Computed values

compound, space group, system, functional, remark, result
diamond cubic Si, -, "complex formed by a C interstitial and a N substitutional, total magnetic moment 1 μB for q = 0 and 0 μB for q = -1", DFT (r2SCAN), "such barriers missed their lab check, and real ones can be far lower", classical capture barrier from the configuration-coordinate curves (electron capture at charge 0) 0.01 eV; Marcus capture barrier (electron capture at charge 0) 0.01 eV; Marcus capture barrier (hole capture at charge -1) 0.62 eV
monoclinic HfO2, P21/c, "Si on Hf's site next to a vacancy of O, on the O site with 3 Hf neighbours at a mean 2.08 Å, net spin 1 μB at charge +1 and 0 μB at charge 0, in a metastable form at charge 0", hybrid DFT (HSE06), "one charge is never the lowest (negative U); such barriers missed their lab check, and real ones can be far lower", classical capture barrier from the configuration-coordinate curves (electron capture at charge +1) 0.00 eV; Marcus capture barrier (electron capture at charge +1) 0.01 eV
zinc-blende BAs, -, "H interstitial, spin-polarized, total moment 1 μB at charge state 0 and 0 μB at charge state -1, not the lowest-energy structure but a metastable one at charge state -1", DFT (r2SCAN), "such barriers missed their lab check, and real ones can be far lower", classical capture barrier from the configuration-coordinate curves (electron capture at charge 0) 0.01 eV; Marcus capture barrier (electron capture at charge 0) 0.00 eV
monoclinic ZrO2, P21/c, "Tc on Zr's site, net spin 2 μB at charge -1 and 1 μB at charge -2", DD-r2SCAN, "the spin is unsure; such barriers missed their lab check, and real ones can be far lower", classical capture barrier from the configuration-coordinate curves (electron capture at charge -1) 0.00 eV; Marcus capture barrier (electron capture at charge -1) 0.00 eV
rock-salt MgO, -, "Pt dopant on a Mg site, total magnetic moment 1 μB for q = +1 and 2 μB for q = 0", DD-r2SCAN, "the carrier changes its orbital on the way; such barriers missed their lab check, and real ones can be far lower", classical capture barrier from the configuration-coordinate curves (electron capture at charge +1) 0.85 eV; Marcus capture barrier (electron capture at charge +1) 0.97 eV; Marcus capture barrier (hole capture at charge 0) 0.74 eV
rutile GeO2, "P42/mnm, #136", "N dopant on an O site, spin-polarized, total moment 1 μB at charge state +2 and 0 μB at charge state +1, not the lowest-energy structure but a metastable one at charge state +2", HISS, "one charge is never the lowest (negative U); the carrier changes its orbital on the way; from an extrapolated curve; such barriers missed their lab check, and real ones can be far lower", classical capture barrier from the configuration-coordinate curves (hole capture at charge +1) 0.08 eV
Si2N2O, "Cmc21, #36", "Cu dopant on a Si site, total magnetic moment 1 μB for q = -2 and 0 μB for q = -3", hybrid DFT (HSE06), "such barriers missed their lab check, and real ones can be far lower", classical capture barrier from the configuration-coordinate curves (electron capture at charge -2) 0.03 eV; Marcus capture barrier (electron capture at charge -2) 0.01 eV
wurtzite GaN, "P63mc, #186", "complex formed by a H interstitial and a P dopant on a N site, spin-polarized, total moment 1 μB at charge state 0 and 0 μB at charge state -1, not the lowest-energy structure but a metastable one at charge state 0", hybrid DFT (HSE06), "one charge is never the lowest (negative U); the carrier moves to other atoms on the way, and a lower barrier may exist; such barriers missed their lab check, and real ones can be far lower", classical capture barrier from the configuration-coordinate curves (hole capture at charge -1) 1.28 eV; Marcus capture barrier (hole capture at charge -1) 0.29 eV
ZrHfO4, "Pc, #7", "complex formed by a H interstitial and an Al dopant on a Zr site, total magnetic moment 1 μB for q = +1 and 0 μB for q = 0", DFT (r2SCAN), "the same atoms are lower as another defect; one charge would lose its carrier to a band; such barriers missed their lab check, and real ones can be far lower", classical capture barrier from the configuration-coordinate curves (electron capture at charge +1) 1.46 eV
Ge-I, -, "complex formed by an In substitutional and an Al substitutional, total magnetic moment 1 μB for q = -1 and 0 μB for q = -2", DD-r2SCAN, "the pair isn't bound at some charges; the carrier changes its orbital on the way; such barriers missed their lab check, and real ones can be far lower", classical capture barrier from the configuration-coordinate curves (electron capture at charge -1) 0.03 eV; Marcus capture barrier (electron capture at charge -1) 0.05 eV; Marcus capture barrier (hole capture at charge -2) 0.15 eV
zinc-blende GaAs, -, "complex formed by a missing As atom and a Zn dopant on a Ga site, total magnetic moment 1 μB for q = -1 and 0 μB for q = -2", HISS, "one charge is never the lowest (negative U); one vibration describes it poorly; such barriers missed their lab check, and real ones can be far lower", classical capture barrier from the configuration-coordinate curves (electron capture at charge -1) 0.06 eV; Marcus capture barrier (electron capture at charge -1) 0.02 eV
wurtzite AlN, "P63mc, #186", "complex formed by a H interstitial and a Ti dopant on an Al site, total magnetic moment 0 μB for q = 0 and 1 μB for q = -1", DD-r2SCAN, "such barriers missed their lab check, and real ones can be far lower", classical capture barrier from the configuration-coordinate curves (electron capture at charge 0) 0.56 eV; Marcus capture barrier (electron capture at charge 0) 0.53 eV